Calculated properties

reaction Al(dmap)* → Al* + dmap* on Ni(111), dmap: 1-dimethylamino-2-propoxide; harmonic transition-state theory on rev-vdW-DF2 (remark: this method missed its lab check on barriers; DFT didn't follow the whole path); log10 of the forward rate coefficient in s⁻¹ at 200 °C: -6.5; log10 of the forward rate coefficient in s⁻¹ at 300 °C: -3.3; log10 of the forward rate coefficient in s⁻¹ at 400 °C: -1.0; log10 k$_{b}$ (s⁻¹ per site, unit coverages) at 300 °C: 7.9
CHCHCHCHC + O → CHCCHCHC + OH reaction with all species adsorbed on Ru(10$\bar{1}$1); harmonic transition-state theory on rev-vdW-DF2 (remark: this method missed its lab check on barriers); 200 °C forward rate constant per site at unit coverages, log10(k/s⁻¹): -3.2; 300 °C forward rate constant per site at unit coverages, log10(k/s⁻¹): -0.3; 400 °C forward rate constant per site at unit coverages, log10(k/s⁻¹): 1.8; log10 k$_{b}$ (s⁻¹ per site, unit coverages) at 300 °C: 3.5
reaction CH2C* → CH2* + C* on Mo/Si-terminated tetragonal MoSi2(110); harmonic transition-state theory on rev-vdW-DF2 (remark: this method missed its lab check on barriers); log10 of the forward rate coefficient in s⁻¹ at 200 °C: -6.2; log10 of the forward rate coefficient in s⁻¹ at 300 °C: -2.9; log10 of the forward rate coefficient in s⁻¹ at 400 °C: -0.5; log10 k$_{b}$ (s⁻¹ per site, unit coverages) at 300 °C: 0.5
MoHF$_{4}$ + H → MoF$_{4}$ + H$_{2}$ reaction with all species adsorbed on Mo(110); harmonic transition-state theory on r2SCAN+rVV10//rev-vdW-DF2 (remark: the same calculation in rev-vdW-DF2 missed its lab check on barriers; only an estimate, as no saddle converged); 200 °C forward rate constant per site at unit coverages, log10(k/s⁻¹): -7.0; 300 °C forward rate constant per site at unit coverages, log10(k/s⁻¹): -3.6; 400 °C forward rate constant per site at unit coverages, log10(k/s⁻¹): -1.2; log10 k$_{b}$ (s⁻¹ per site, unit coverages) at 300 °C: 0.2
the reaction CH2C(O)CH2O* → CH2C(O)CHO* + H* on Cu(111); harmonic transition-state theory on rev-vdW-DF2 (remark: this method missed its lab check on barriers); log10 of the forward rate coefficient in s⁻¹ at 200 °C: 4.4; log10 of the forward rate coefficient in s⁻¹ at 300 °C: 6.0; log10 of the forward rate coefficient in s⁻¹ at 400 °C: 7.1; log10 k$_{b}$ (s⁻¹ per site, unit coverages) at 300 °C: 7.5
NH$_{2}$* → NH* + H* on W(110); harmonic transition-state theory on RPBE//rev-vdW-DF2; log10 of the forward rate coefficient in s⁻¹ at 200 °C: 8.2; log10 of the forward rate coefficient in s⁻¹ at 300 °C: 9.1; log10 of the forward rate coefficient in s⁻¹ at 400 °C: 9.7; log10 k$_{b}$ (s⁻¹ per site, unit coverages) at 300 °C: 0.1
the reaction PO* → O* + P* on Si-terminated C54-TiSi2(111); harmonic transition-state theory on rev-vdW-DF2 (remark: this method missed its lab check on barriers); log10 of the forward rate coefficient in s⁻¹ at 200 °C: 11.3; log10 of the forward rate coefficient in s⁻¹ at 300 °C: 11.6; log10 of the forward rate coefficient in s⁻¹ at 400 °C: 11.8; log10 k$_{b}$ (s⁻¹ per site, unit coverages) at 300 °C: 3.1
elementary step *BOC(CH$_{3}$)(CHC(CH$_{3}$)(O)) → *acac + *B over Rh(111), acac: acetylacetonate; harmonic transition-state theory on RPBE//rev-vdW-DF2 (remark: a much lower path may exist); log10 of the forward rate coefficient in s⁻¹ at 200 °C: -4.1; log10 of the forward rate coefficient in s⁻¹ at 300 °C: -1.1; log10 of the forward rate coefficient in s⁻¹ at 400 °C: 1.0; log10 k$_{b}$ (s⁻¹ per site, unit coverages) at 300 °C: 7.8